[PET-OMat-S (machine-learned potential)] cobalt(II) selenide in #194, uniaxial strain ∥ [0001]: -1.2%: minimum optical phonon frequency ω_min at the Γ point (imaginary modes negative) = 78.53 cm^-1